First-principles data

formula	symmetry	system	theory	remark	result
O_i point defect near the interface of a-Al2O3 on a-InGaZnO4	-	0.8 Å into the amorphous InGaZnO4 from interface 1, bonded to 1 O at charge +2, bonded to 1 Al + 1 Ga + 1 Zn at charge -2	DFT-HSE06	one site in one model; shallow levels aren't counted; includes a wider rearrangement of the stack; the defect moves or rebonds away from this site	thermodynamically stable charge state with EF at the valence band maximum of amorphous InGaZnO4 2 e; q at EF = E_CBM of amorphous InGaZnO4 -2 e
low-density non-crystalline InGaZnO4 (mass density 5.24 g/cm³)	-	O atom (neighbours Zn at 1.88 Å (which has 4 O), Zn at 1.93 Å (4 O), In at 2.01 Å (5 O); 2.99 Å from the defect) at an O vacancy holding one H (charge +1; as H on metal; the missing O was bonded to 2 In and 2 Zn; nearest metals In at 2.2 Å, Zn at 2.3 Å, Zn at 3.2 Å, In at 3.3 Å and Ga at 3.5 Å)	r2SCAN ΔSCF	not checked against measurements; a learned potential made the glass; includes a lasting rearrangement of the glass; without the cell's charged background, about 0.2 eV higher per unit of positive charge	ΔBE(O 1s) relative to the O mean in the defect-free film -0.62 eV
otherwise H-covered diamond(111)	-	reaction C2H2(g) → C2H2* (addition to dangling bonds; one C atom bonds to the bare site) at a bare C atom, a neighbouring C bears H, 0.88 nm² cell	r2SCAN+rVV10	this method missed its lab check on barriers	activation barrier relative to the adsorbed state 0.27 eV; transition-state energy relative to the separated reactants 0.05 eV; barrier for the reverse reaction 1.08 eV; effective energy barrier (largest climb from any state to any later state on the path) 0.27 eV
gas-phase ligand exchange between Ga(CH3)3 and BH3 to form GaH(CH3)2 and BH2CH3	-	-	PW6B95-D3(BJ)//ωB97X-D3(BJ)	not checked against measurements	enthalpy of reaction at 298 K -25.6 kJ mol⁻¹
surface dissociation step C2H2* + * → CHC* + H* on Si/Ti-terminated Ti5Si3(0001)	-	-	harmonic transition-state theory on optB88-vdW//rev-vdW-DF2	the same calculation in rev-vdW-DF2 missed its lab check on barriers; its magnetic state may differ from rev-vdW-DF2's; the program warned about an electronic state; the barrier may be too low, as DFT didn't follow the whole path	log10 of the reaction probability per gas-surface collision at 300 °C 0.0
gas-phase reaction InMe2(NHEt) → InHMe2 + HN=CHMe	-	-	ωB97M-V//PBE0-D3(BJ)	not checked against measurements	reaction enthalpy at 298 K 103.5 kJ mol⁻¹; reaction Gibbs energy, ΔrG, at T = 298 K and p = 1 bar 56 kJ mol⁻¹; reaction Gibbs energy, ΔrG, at T = 500 K and p = 1 bar 22 kJ mol⁻¹; reaction Gibbs energy, ΔrG, at T = 700 K and p = 1 bar -12 kJ mol⁻¹
gaseous Ru(C2H4)(CO)	-	name: carbonyl(ethylene)ruthenium	binary-encounter-Bethe (BEB) theory on Hartree-Fock orbitals with an ωB97M-V threshold	not checked against measurements; Hartree-Fock's electronic state may differ from DFT's; a ground state's spin is unsure	total electron ionization cross section at 8 eV 0.199 Å²; total electron ionization cross section at 10 eV 0.764 Å²; total electron ionization cross section at 12 eV 1.86 Å²; total electron ionization cross section at 15 eV 3.55 Å²; total electron ionization cross section at 20 eV 6.44 Å²; total electron ionization cross section at 30 eV 10.7 Å²
BaRh2P2	No. 139	r2SCAN-optimized geometry	PBEsol + Boltzmann transport with a constant mean free path	the same calculation in r2SCAN missed its lab check	single-band carrier concentration at 295 K from the absolute value of the mean RH 5.91 ×10²² cm⁻³; Hall mobility per nanometre of carrier mean free path (T = 295 K) 0.785 cm²/(V s)
CH2CH on Mo(321)	-	-	optB88-vdW//rev-vdW-DF2	the same calculation in rev-vdW-DF2 missed its lab check; some starts fell apart, so it may be short-lived	E_f (vs. CH4(g), H2(g)) 0.97 eV
Ta-doped 2H-WSe2 (P63/mmc) with 4.17% of W sites substituted (6.7×10²⁰ cm⁻³)	-	bulk layered compound, periodic impurities in the neutral charge state, lattice vectors from r2SCAN+rVV10 before doping, SOC off	TASK on r2SCAN+rVV10 geometries	not checked against measurements	energy of the conduction valley at 0.25 of the way from K to H relative to the band edge (undoped host) 0.096 eV; change on doping in the energy of the conduction valley at 0.25 of the way from K to H relative to the band edge 0.026 eV; depth of the valence valley at K below the valence band edge (undoped host) 0.222 eV; change on doping in the depth of the valence valley at K below the valence band edge -0.049 eV
clean rutile TiO2(110) surface	-	etch step *TiBr + HBr(g) → *TiBr-Br + H (on 1 O) (HBr splitting its H-Br bond; once the site has reacted with 1 HBr), 1.15 nm² slab cell	ωB97M-V//r2SCAN+rVV10	not checked against measurements; a barrierless path may exist; a higher saddle may lie on the way; a lower path may exist; sensitive to the slab's thickness; the saddle covers only a later part of the step	activation barrier relative to the adsorbed state 0.32 eV; transition-state energy relative to the separated reactants -0.04 eV; overall activation barrier (maximum energy increase from any state to a subsequent one) 0.32 eV
pristine amorphous HfO2 surface	-	etch step SF4(g) → 2 F (each on 1 Hf) + SF2 (on 1 O) (SF4 breaking its S-F bond), 1.19 nm² slab cell	HSE06-D3(BJ)//r2SCAN+rVV10	not checked against measurements; one patch of a glass that a learned potential made	E(product) − E(separated reactants) -3.54 eV
(10-14)-oriented MgCl2 surface	-	reaction Mg(OiPr)* + Cl* → Mg vacancy + MgCl(OiPr)(g) at a top Mg atom (originally bonded to 5 Cl), 1.56 nm² slab cell	ωB97M-V//r2SCAN+rVV10	not checked against measurements	desorption energy of the etching product 3.95 eV
otherwise H-terminated Si(110)	-	reaction GeH3SiH3(g) → GeH2SiH3* + H* (dissociative adsorption) at two bonded surface atoms (bare Si and bare Si), A_cell = 1.25 nm²	HSE06-D3(BJ)//r2SCAN+rVV10 with a CCSD(T) cluster correction	r2SCAN+rVV10 missed its lab check on barriers	energy barrier relative to the adsorbed reactants 0.43 eV; transition-state energy relative to the separated reactants -0.08 eV; activation energy of the backward reaction 2.59 eV; overall Ea (max. rise from any state to a later state) 0.43 eV
the aqueous cleavage of the Si-F bond of SiF3-F by H3PO4	-	3 further explicit waters, etchant at 1 mol/L, associative path	ωB97M-V/SMD//B3LYP-D4	this method missed its lab check	Gibbs free energy of the reactant complex relative to the separated reactants at 25 °C 29.6 kJ mol⁻¹; G(TS1) − G(separated reactants) for Si–O bond formation with H transfer at 25 °C 36.9 kJ mol⁻¹; Gibbs free energy of the first intermediate (adduct) relative to the separated reactants at 25 °C -8.4 kJ mol⁻¹; free energy of the second transition state (formation of the Si–O bond) relative to the isolated reactants at 25 °C 7.0 kJ mol⁻¹; ΔG(IM2) relative to isolated reactants (adduct, T = 25 °C) -20.9 kJ mol⁻¹; TS3 free energy vs. free reactants (H transfer with Si-F bond rupture, 25 °C) 36.1 kJ mol⁻¹
H3PO4-mediated hydrolytic scission of the Si–O bond in aqueous Si(OH)3-OGa(OH)2(H2O) (a molecular model of gallium silicate)	-	plus 3 explicit H2O, etchant conc. 1 M, proceeding associatively on a path other than the lowest found	LC-ωPBE-D3(BJ)/SMD//B3LYP-D4	this method missed its lab check; the metal has fewer neighbors than in many solids, so may react far more easily than its film; the metal may hold too few waters; forms with a further bridge, which can be much lower, were left out	effective activation Gibbs energy at 25 °C (maximum rise above the lowest preceding minimum, reactants included) 77.6 kJ mol⁻¹
amorphous Si3N4 surface with 4.3 NH2 nm⁻² and 4.3 NH nm⁻²	-	reaction RuO4 → RuO4* (in which the surface's Si-N bond parts) at a full inhibitor layer of butanoic acid (bound by nPrCOOH + NH2* → C4H7O2* + NH3; 4.3 per nm²), surface cell area 1.16 nm², p = 10 Pa	transition-state theory on rev-vdW-DF2//r2SCAN+rVV10	not checked against measurements; from a constrained structure, not a true saddle; its edge-sharing tetrahedra may be unusually reactive; its electronic state is in doubt; one patch of a glass that a learned potential made; the slab has a lower form; with estimated vibrations	log10[k(250 °C)/s⁻¹] for the adsorbed precursor state reacting -38.1
wurtzite Al0.67Sc0.33N with Y on 16.7% of the cation sites	-	(0001) film at +1% biaxial strain, one quasi-random Al24Sc16Y8N48 cell	DFT-PBEsol	the same calculation in r2SCAN+rVV10 missed its lab check	ε∞ perpendicular to c 5.95; ε∞ parallel to c 6.29
elementary step CH3CHCH* + * → CH2CHCH* + H* on Cu(111)	-	-	rev-vdW-DF2	this method missed its lab check	Ea from the adsorbed reactant 1.16 eV
gaseous BFBr	-	name: bromofluoroboron	ωB97X-D3(BJ)	-	B–F distance 1.303 Å; B–Br distance 1.909 Å; θ_Br-B-F 123 degrees
CuAu-ordered GaAlAs2	P-4m2	Pt on Al's site, an ordered alloy	DD-RSH-CAM	-	nearest-neighbor Pt-As distance (charge state -2) 2.42 Å; off-centre displacement of the Pt atom at charge -2 0.08 Å
amorphous multicomponent oxide with In, Ga and Zn cations in a mole ratio of 5:1:6	-	O atom (bonded to 2 In and 2 Zn; 3.27 Å from the defect) at interstitial H (charge -1; as H on metal; nearest metals In at 1.9 Å, Zn at 1.9 Å, Zn at 3.0 Å, In at 3.1 Å and In at 3.3 Å)	LAK on r2SCAN geometries	such values missed their lab check; a learned potential made the glass; usually not the lowest form at this charge	¹⁷O quadrupole coupling C_Q (eQV_zz/h) 2.29 MHz
amorphous La2Si2O7 with one added Al atom	-	charge state +3, EF at midgap, averaged over the lowest-energy site of each cell	DFT-r2SCAN	not checked against measurements; a learned potential made the glass	formation energy with μ_Al = E(bulk Al) -3.14 eV; solution energy with a gas-phase Al atom as reference -6.73 eV
am-SiO2 with a surface concentration of 4.1 Si-CH3 moieties per nm²	-	surface Si atom (bonded to 3 O, and to Cl of the adsorbate; 1.2 Å below the adsorbate-free surface's top heavy atom) beside reacted Cl2 (split into CH3Cl (with CH3 from the slab, with no bond to the surface) and Cl (on Si)), surface coverage 0.69 nm⁻²	HSE06 ΔSCF on r2SCAN+rVV10 geometries	its lab check passed, but had no case like this; one small patch, and a learned potential made the glass; other products may be lower	silicon 2p3/2 ionisation energy referred to the adsorbate-free surface's vacuum level after calibration against a single measured line 108.39 eV; ΔEB(Si 2p3/2) relative to the substrate line 0.28 eV